Computed values

| formula | space group | theory | result |
|---|---|---|---|
| Li3CePa2Te6 | No. 12 | r2SCAN+rVV10 | site moments (Ce) 1.20 μB; site moments (Pa) 1.41 μB |
| CsCu2CoBr8 | P-1 | r2SCAN+U+rVV10 | site moments (Cu) -0.54 μB; site moments (Co) 2.55 μB |
| NaCeSn2Br8 | No. 10 | r2SCAN+U | site moments (Ce) 1.01 μB |
| Na2InUCl8 | No. 10 | r2SCAN+U | site moments (U) 2.69 μB |